Computed values

According to r2SCAN+rVV10, a single Ni adatom on Ta(100) has an adatom–surface-atom exchange energy of 1.422 eV.